ZrSiO4 (space group I41/amd), vacancy of Zr, charge +1, spin 1/2, about C1 symmetry, nucleus: O with 2 O at 1.42 to 1.43 Å, part of the defect, 2.97 Å from the atom with the most spin by PBEsol on HSE06 geometries (remark: the state is in doubt) -> isotropic ¹⁷O hyperfine constant A_iso 0.03 MHz, uniaxial hyperfine constant b of the oxygen-17 nucleus (A∥ = a + 2b) -2.59 MHz, electric quadrupole interaction constant eQV_zz/h of O-17 23.8 MHz, net unpaired spin inside the atomic Voronoi polyhedron 0.013 electrons
palladium diffusion in bulk face-centered cubic gold by RPBE (remark: the same calculation in r2SCAN missed its lab check) -> energy of Pd in the substitutional position above its ground-state configuration there 0.00 eV, energy of the Pd_Au–V_Au pair relative to the most stable Pd state there 0.30 eV
antipolar orthorhombic (Pbca) Hf₀.₅Zr₀.₅O₂ doped with 37.5 cat.% Ce, stress-free, one quasi-random Ce12Hf10Zr10O64 cell by r²SCAN+rVV10 -> cell volume normalized per cation site 36.30 Å3
baddeleyite-type HfO₂, Sn replacing Hf adjacent to Sn replacing Hf, charge 0, atom: O with 2 Sn at 2.04 to 2.11 Å and 1 Hf at 2.07 Å, 2.0 Å from the defect by r²SCAN ΔSCF (remark: such values missed their lab check) -> O 1s XPS chemical shift vs. the equivalent site in the defect-free crystal 0.08 eV, O 1s XPS chemical shift vs. the mean of all oxygen sites in the defect-free crystal -0.17 eV, initial-state component of the oxygen 1s XPS chemical shift, referenced to the same crystallographic site in the defect-free host 0.18 eV, final-state contribution to the O 1s core-level shift relative to the same site in the perfect crystal -0.10 eV
low-density a-InGaZnO₄ model with ρ = 5.24 g·cm⁻³, In atom (neighbours O at 2.07, 2.07, 2.13, 2.18 and 2.25 Å; nearest metal Ga at 2.92 Å; 4.97 Å from the defect) at an O vacancy (charge +1; the missing O was bonded to 1 In and 2 Zn; nearest metals Zn at 2.0 Å, In at 2.2 Å, Zn at 2.9 Å, Ga at 3.1 Å and Ga at 3.3 Å) by LAK on r²SCAN geometries (remark: a learned potential made the glass; it may ionize in a larger cell; this form is never the stable one in HSE06) -> s contribution to the local spin moment in the PAW sphere 0.007 electrons, on-site p spin magnetisation within the PAW radius 0.001 electrons, d-projected spin population within the atomic PAW sphere 0.000 electrons
hydrogenated amorphous silicon carbonitride (a-SiCN:H, 39 at.% H, Si₃₆N₂₂C₂₈H₅₄ cell), one HF molecule, at one cell's lowest site, centred 2.25 Å from the nearest atom of the undisturbed glass, closest contact H to N 1.53 Å by rev-vdW-DF2 on r²SCAN+rVV10 geometries (remark: not checked against measurements; the glass is a bond-switching model; for the intact gas, which may also react with the glass) -> solution energy (relative to the free gas, negative if bound) -0.74 eV
the aqueous cleavage of the Si-O bond of Si(CH3)2(OSi(CH3)3)-OSi(CH3)3 by OH⁻, 3 further explicit waters, etchant at 1 mol/L, associative path by ωB97M-V/C-PCM//B3LYP-D4 (remark: this method missed its lab check; in ωB97M-V/SMD it lies below a neighboring minimum, so is no barrier from that side) -> ΔG_TS1 relative to the sum of the isolated reactants (Si–O bond making, T = 25 °C) 82.7 kJ/mol
NiAs-type RhTe by r²SCAN with spin–orbit coupling + Boltzmann transport (remark: the same calculation in r2SCAN missed its lab check) -> electron mean free path λ along a at 295 K, from the ρλ product and the phonon-limited resistivity 4.30 nm, phonon-limited electron mean free path at 295 K along the c axis, calculated as ρλ divided by the phonon-limited resistivity 3.45 nm, λe along a (current-weighted, T = 295 K) 4.58 nm, current-weighted electron mean free path along the c axis at 295 K 4.17 nm
Si(100)-2×1 surface saturated with H–Si–Si–NH₂ dimers, all oriented the same way within a row, Si atom (bonded to H and 3 Cl, and to N of the surface) of intact adsorbed SiHCl3, coverage 0.85 per nm² by r²SCAN on r²SCAN+rVV10 geometries -> Bader charge on Si in the ground state 2.82 e, final-state partial charge on Si from Bader analysis, including the charge of the core hole 2.09 e, number of electrons gained by the adsorbate on core-hole formation from Bader analysis, which overestimates the charge transfer 0.35
reaction CF₃CH₂CH₃(g) → CH₃CHCF₃(g) + H(g), parent molecule: 1,1,1-trifluoropropane by PBE0-D3(BJ)//ωB97X-D3(BJ) (remark: not checked against measurements) -> bond cleavage energy at 0 K 4.11 eV
atomic silicon adsorbed on rhodium (111) with SiCl preadsorbed at 7.0 per nm², 1.01 nm² cell by r²SCAN+rVV10//rev-vdW-DF2 (remark: the same calculation in rev-vdW-DF2 missed its lab check on clean surfaces; the slab's lower magnetic state isn't used) -> formation energy w.r.t. SiH₄(g) + H₂(g) -1.39 eV, adsorption energy penalty vs. the clean surface (positive = weaker binding) 0.16 eV
wurtzite GaN (space group P63mc), Li on Ga's site next to interstitial H, charge -1, C3v symmetry, atom: the defect's Li, with 1 H, 3 N and 3 Ga as neighbours by r2SCAN -> on-site IFC along the stiffest principal axis (rest of the lattice fixed) 8.67 eV/Å², middle eigenvalue of the on-site force-constant matrix with all other atoms held fixed 8.51 eV/Å², lowest eigenvalue of the single-atom Hessian (all other atoms frozen) 3.89 eV/Å²